Relaxed structures from a DFT study of Rh(CH2CHCH2)2 adsorbed on Rh(100)

They can include metastable forms and reference structures, such as a clean host or a free molecule. Learned potentials proposed many of the starting structures, and made any amorphous part.

A slab (C6H10Rh81), relaxed in rev-vdW-DF2 with the first 48 atoms held:
97
Lattice="10.7803 0 0 0 10.7803 0 0 0 25" pbc="T T F"
Rh 0 0 6
Rh 2.695 0 6
Rh 5.39 0 6
Rh 8.085 0 6
Rh 0 2.695 6
Rh 2.695 2.695 6
Rh 5.39 2.695 6
Rh 8.085 2.695 6
Rh 0 5.39 6
Rh 2.695 5.39 6
Rh 5.39 5.39 6
Rh 8.085 5.39 6
Rh 0 8.085 6
Rh 2.695 8.085 6
Rh 5.39 8.085 6
Rh 8.085 8.085 6
Rh 1.347 1.347 7.906
Rh 4.043 1.347 7.906
Rh 6.738 1.347 7.906
Rh 9.433 1.347 7.906
Rh 1.347 4.043 7.906
Rh 4.043 4.043 7.906
Rh 6.738 4.043 7.906
Rh 9.433 4.043 7.906
Rh 1.347 6.738 7.906
Rh 4.043 6.738 7.906
Rh 6.738 6.738 7.906
Rh 9.433 6.738 7.906
Rh 1.347 9.433 7.906
Rh 4.043 9.433 7.906
Rh 6.738 9.433 7.906
Rh 9.433 9.433 7.906
Rh 0 0 9.811
Rh 2.695 0 9.811
Rh 5.39 0 9.811
Rh 8.085 0 9.811
Rh 0 2.695 9.811
Rh 2.695 2.695 9.811
Rh 5.39 2.695 9.811
Rh 8.085 2.695 9.811
Rh 0 5.39 9.811
Rh 2.695 5.39 9.811
Rh 5.39 5.39 9.811
Rh 8.085 5.39 9.811
Rh 0 8.085 9.811
Rh 2.695 8.085 9.811
Rh 5.39 8.085 9.811
Rh 8.085 8.085 9.811
Rh 6.725 1.349 11.717
Rh 9.424 1.346 11.723
Rh 1.331 1.356 11.741
Rh 4.028 1.362 11.733
Rh 9.439 4.03 11.747
Rh 4.043 4.055 11.742
Rh 6.725 4.059 11.743
Rh 1.355 6.732 11.738
Rh 6.751 6.738 11.731
Rh 9.449 6.722 11.736
Rh 4.065 6.756 11.718
Rh 1.344 9.44 11.73
Rh 4.045 9.443 11.723
Rh 6.731 9.418 11.727
Rh 9.432 9.43 11.726
Rh 1.349 4.041 11.751
Rh 2.698 0.01 13.547
Rh 5.388 0.006 13.547
Rh 5.378 2.677 13.545
Rh 8.043 2.687 13.541
Rh 8.115 5.386 13.55
Rh -0.001 8.072 13.549
Rh 2.691 8.12 13.527
Rh 8.11 8.083 13.543
Rh 8.06 10.766 13.538
Rh 10.768 0 13.6
Rh 2.704 2.693 13.595
Rh 0.012 5.386 13.599
Rh 2.761 5.48 13.619
Rh 5.412 8.132 13.604
Rh 10.672 2.611 13.739
Rh 5.413 5.375 13.674
Rh 1.357 3.981 15.268
C 5.448 6.529 15.52
H 5.009 7.559 15.594
C 10.633 0.478 15.652
C 4.531 5.441 15.702
C 3.072 5.61 15.714
C 10.349 1.903 15.845
H 9.279 2.166 15.863
H 9.797 10.595 15.931
H 6.442 6.455 15.967
H 2.726 6.628 15.953
H 0.809 0.145 16.081
H 4.923 4.514 16.135
H 2.603 4.895 16.473
C 0.43 2.757 16.653
H 1.244 2.24 17.186
H 10.679 3.483 17.288

A slab (C6H10Rh81), relaxed in rev-vdW-DF2 with the first 48 atoms held:
97
Lattice="10.7803 0 0 0 10.7803 0 0 0 25" pbc="T T F"
Rh 0 0 6
Rh 2.695 0 6
Rh 5.39 0 6
Rh 8.085 0 6
Rh 0 2.695 6
Rh 2.695 2.695 6
Rh 5.39 2.695 6
Rh 8.085 2.695 6
Rh 0 5.39 6
Rh 2.695 5.39 6
Rh 5.39 5.39 6
Rh 8.085 5.39 6
Rh 0 8.085 6
Rh 2.695 8.085 6
Rh 5.39 8.085 6
Rh 8.085 8.085 6
Rh 1.347 1.347 7.906
Rh 4.043 1.347 7.906
Rh 6.738 1.347 7.906
Rh 9.433 1.347 7.906
Rh 1.347 4.043 7.906
Rh 4.043 4.043 7.906
Rh 6.738 4.043 7.906
Rh 9.433 4.043 7.906
Rh 1.347 6.738 7.906
Rh 4.043 6.738 7.906
Rh 6.738 6.738 7.906
Rh 9.433 6.738 7.906
Rh 1.347 9.433 7.906
Rh 4.043 9.433 7.906
Rh 6.738 9.433 7.906
Rh 9.433 9.433 7.906
Rh 0 0 9.811
Rh 2.695 0 9.811
Rh 5.39 0 9.811
Rh 8.085 0 9.811
Rh 0 2.695 9.811
Rh 2.695 2.695 9.811
Rh 5.39 2.695 9.811
Rh 8.085 2.695 9.811
Rh 0 5.39 9.811
Rh 2.695 5.39 9.811
Rh 5.39 5.39 9.811
Rh 8.085 5.39 9.811
Rh 0 8.085 9.811
Rh 2.695 8.085 9.811
Rh 5.39 8.085 9.811
Rh 8.085 8.085 9.811
Rh 1.348 1.346 11.728
Rh 9.43 1.341 11.713
Rh 4.045 1.355 11.726
Rh 6.724 1.356 11.741
Rh 1.353 4.035 11.733
Rh 6.731 4.048 11.729
Rh 9.429 4.051 11.716
Rh 1.36 6.727 11.74
Rh 4.048 6.734 11.743
Rh 6.738 6.733 11.742
Rh 9.433 6.741 11.727
Rh 1.35 9.428 11.736
Rh 4.047 9.428 11.736
Rh 6.733 9.44 11.733
Rh 9.424 9.423 11.729
Rh 4.047 4.059 11.751
Rh 8.093 0.018 13.546
Rh 8.093 2.685 13.541
Rh 10.748 2.689 13.537
Rh 0.003 5.392 13.547
Rh 8.13 5.357 13.547
Rh 10.763 10.773 13.548
Rh 2.709 0.002 13.589
Rh 5.367 0.033 13.616
Rh 2.628 2.652 13.649
Rh 5.43 2.71 13.567
Rh 2.663 5.388 13.595
Rh 0.014 8.086 13.552
Rh 2.701 8.067 13.555
Rh 5.421 8.108 13.597
Rh 8.13 8.126 13.614
Rh 5.411 5.449 13.742
C 6.614 7.659 15.337
Rh 4.049 3.896 15.375
C 6.429 6.211 15.523
H 7.7 7.973 15.515
C 4.654 0.295 15.62
C 3.222 0.59 15.601
C 2.731 1.984 15.639
H 7.325 5.604 15.756
C 5.142 5.683 15.907
H 5.298 1.124 15.959
H 1.7 2.078 16.012
H 6.021 8.304 16.008
H 4.907 10.123 16.102
H 2.561 10.621 16.069
H 4.384 6.429 16.184
H 3.376 2.592 16.423
H 5.211 4.801 16.643

A slab (C6H10Rh81), relaxed in rev-vdW-DF2 with the first 48 atoms held:
97
Lattice="10.7803 0 0 0 10.7803 0 0 0 25" pbc="T T F"
Rh 0 0 6
Rh 2.695 0 6
Rh 5.39 0 6
Rh 8.085 0 6
Rh 0 2.695 6
Rh 2.695 2.695 6
Rh 5.39 2.695 6
Rh 8.085 2.695 6
Rh 0 5.39 6
Rh 2.695 5.39 6
Rh 5.39 5.39 6
Rh 8.085 5.39 6
Rh 0 8.085 6
Rh 2.695 8.085 6
Rh 5.39 8.085 6
Rh 8.085 8.085 6
Rh 1.347 1.347 7.906
Rh 4.043 1.347 7.906
Rh 6.738 1.347 7.906
Rh 9.433 1.347 7.906
Rh 1.347 4.043 7.906
Rh 4.043 4.043 7.906
Rh 6.738 4.043 7.906
Rh 9.433 4.043 7.906
Rh 1.347 6.738 7.906
Rh 4.043 6.738 7.906
Rh 6.738 6.738 7.906
Rh 9.433 6.738 7.906
Rh 1.347 9.433 7.906
Rh 4.043 9.433 7.906
Rh 6.738 9.433 7.906
Rh 9.433 9.433 7.906
Rh 0 0 9.811
Rh 2.695 0 9.811
Rh 5.39 0 9.811
Rh 8.085 0 9.811
Rh 0 2.695 9.811
Rh 2.695 2.695 9.811
Rh 5.39 2.695 9.811
Rh 8.085 2.695 9.811
Rh 0 5.39 9.811
Rh 2.695 5.39 9.811
Rh 5.39 5.39 9.811
Rh 8.085 5.39 9.811
Rh 0 8.085 9.811
Rh 2.695 8.085 9.811
Rh 5.39 8.085 9.811
Rh 8.085 8.085 9.811
Rh 6.726 1.333 11.748
Rh 9.427 1.343 11.742
Rh 4.036 4.045 11.732
Rh 6.729 4.024 11.738
Rh 9.438 4.023 11.747
Rh 1.332 4.052 11.719
Rh 4.047 6.744 11.717
Rh 6.742 6.723 11.715
Rh 9.435 6.733 11.719
Rh 1.345 6.75 11.715
Rh 4.057 9.441 11.736
Rh 6.745 9.418 11.719
Rh 9.446 9.445 11.739
Rh 1.361 9.452 11.742
Rh 1.339 1.351 11.751
Rh 4.035 1.357 11.755
Rh 2.692 5.437 13.533
Rh 5.397 5.38 13.547
Rh 10.773 5.416 13.546
Rh 5.396 8.044 13.538
Rh 0.006 8.082 13.548
Rh 2.696 8.092 13.549
Rh 8.104 8.059 13.537
Rh 5.37 2.705 13.601
Rh 8.059 2.696 13.551
Rh 2.634 2.81 13.628
Rh 8.084 5.387 13.552
Rh 0.004 10.747 13.594
Rh 2.714 10.769 13.581
Rh 8.067 10.763 13.599
Rh 10.761 2.721 13.685
Rh 5.47 10.681 13.722
Rh 4.04 1.288 15.271
C 0.051 1.614 15.578
C 7.549 10.65 15.644
H 0.582 0.638 15.65
C 0.855 2.79 15.699
C 2.33 2.805 15.73
H 5.944 9.191 15.798
C 6.14 10.278 15.808
H 9.839 1.618 16.029
H 8.261 9.868 15.961
H 7.79 0.853 16.074
H 0.371 3.691 16.098
H 2.741 3.76 16.086
H 2.701 1.977 16.447
C 5.224 0.277 16.633
H 5.688 1.094 17.211
H 4.518 10.462 17.231

A slab (C6H10Rh81), relaxed in rev-vdW-DF2 with the first 48 atoms held:
97
Lattice="10.7803 0 0 0 10.7803 0 0 0 25" pbc="T T F"
Rh 0 0 6
Rh 2.695 0 6
Rh 5.39 0 6
Rh 8.085 0 6
Rh 0 2.695 6
Rh 2.695 2.695 6
Rh 5.39 2.695 6
Rh 8.085 2.695 6
Rh 0 5.39 6
Rh 2.695 5.39 6
Rh 5.39 5.39 6
Rh 8.085 5.39 6
Rh 0 8.085 6
Rh 2.695 8.085 6
Rh 5.39 8.085 6
Rh 8.085 8.085 6
Rh 1.347 1.347 7.906
Rh 4.043 1.347 7.906
Rh 6.738 1.347 7.906
Rh 9.433 1.347 7.906
Rh 1.347 4.043 7.906
Rh 4.043 4.043 7.906
Rh 6.738 4.043 7.906
Rh 9.433 4.043 7.906
Rh 1.347 6.738 7.906
Rh 4.043 6.738 7.906
Rh 6.738 6.738 7.906
Rh 9.433 6.738 7.906
Rh 1.347 9.433 7.906
Rh 4.043 9.433 7.906
Rh 6.738 9.433 7.906
Rh 9.433 9.433 7.906
Rh 0 0 9.811
Rh 2.695 0 9.811
Rh 5.39 0 9.811
Rh 8.085 0 9.811
Rh 0 2.695 9.811
Rh 2.695 2.695 9.811
Rh 5.39 2.695 9.811
Rh 8.085 2.695 9.811
Rh 0 5.39 9.811
Rh 2.695 5.39 9.811
Rh 5.39 5.39 9.811
Rh 8.085 5.39 9.811
Rh 0 8.085 9.811
Rh 2.695 8.085 9.811
Rh 5.39 8.085 9.811
Rh 8.085 8.085 9.811
Rh 4.044 1.339 11.745
Rh 1.354 4.042 11.728
Rh 4.055 4.034 11.72
Rh 6.75 4.034 11.733
Rh 9.446 4.052 11.73
Rh 1.335 6.724 11.723
Rh 4.039 6.737 11.707
Rh 6.741 6.741 11.718
Rh 9.436 6.741 11.725
Rh 1.346 9.437 11.732
Rh 4.038 9.428 11.728
Rh 6.722 9.443 11.738
Rh 9.42 9.444 11.74
Rh 6.737 1.344 11.751
Rh 1.342 1.351 11.755
Rh 9.43 1.352 11.752
Rh 2.72 2.713 13.538
Rh 2.721 5.393 13.537
Rh 5.386 5.391 13.539
Rh 8.074 5.418 13.53
Rh 2.679 8.05 13.536
Rh 5.384 8.05 13.536
Rh 5.384 2.732 13.581
Rh 8.122 2.749 13.644
Rh 0.02 5.434 13.607
Rh 8.082 8.092 13.551
Rh 10.778 8.087 13.551
Rh 2.65 10.778 13.607
Rh 8.069 10.757 13.597
Rh 10.767 10.761 13.551
Rh 0.018 2.676 13.672
Rh 5.335 10.724 13.697
Rh 6.746 1.348 15.349
C 0.108 3.868 15.502
C 4.237 10.482 15.485
H 3.098 10.594 15.499
H 10.426 4.89 15.588
C 9.997 2.761 15.699
C 8.537 2.914 15.701
H 4.46 9.458 15.823
H 1.11 3.815 15.932
H 8.174 3.921 15.965
H 10.402 1.85 16.154
C 4.861 0.761 16.29
H 4.295 1.697 16.373
H 8.087 2.168 16.449
C 5.955 0.555 17.163
H 6.355 10.324 17.3
H 6.113 1.241 17.999
